Calculated properties

wurtzite AlN (P63mc); vdW-DF3-opt2; bulk modulus 199 GPa; vs experimental value: bulk modulus 205 GPa